Calculated properties

crystal	symmetry	system	method	remark	calculated band gap Eg [eV]
Y2ScN3	#71	-	HSE06	-	1.02
KGeF3	-	slab cut parallel to the (100) plane, ~14 Å thick, indexed on the ordered crystal's axes, outermost K replaced by Rb	HISS	-	4.90
Sn3Ge2Si	#8	(010) surface, H-capped slab of thickness 4.3 Å	r2SCAN	-	1.96
Mn2CoZn	-	slab cut parallel to the (110) plane, thickness of about 8 Å, with substitution of the outermost Zn by Mg	r2SCAN	-	0.00
Mg4Ag3Sn	#166	(11-20) surface, 11.8 Å thick film	PBEsol	-	0.00
Ti2NbVO8	#44	-	LDA	-	0.00
ScPtGaAl	-	slab cut parallel to the (110) plane, ~12 Å thick, indexed on the ordered crystal's axes, outermost Sc replaced by Zr	HSE06	-	0.00
RaS2	#15	-	HSE06	-	2.78
KHgTlTe	#216	(110) surface, 5.7 Å thick film	HSE06	doubtful: the cells may differ in a second way, such as a distortion that only some of them made, so their differences needn't come from the stated change	1.78
Ag3Au3Cu	Imm2	-	r2SCAN+SOC	-	0.00
Ca3Ga4Si2	#12	(001) surface, 16.5 Å thick film	r2SCAN	-	0.00
NbAu2	#63	(001) surface, 9.6 Å thick film	SOGGA	-	0.00
L10 AuCu	#123	(101) surface, 6.6 Å thick film	HSE06	-	0.00
Hf6C5O	#12	(010) surface, 4.9 Å thick film	r2SCAN	-	0.00
Sn2GeTe2Se2	#12	-	AM05	-	0.00
Ca4Se3	R-3m	(10-11) surface, 3.5 Å film	PBEsol	-	0.00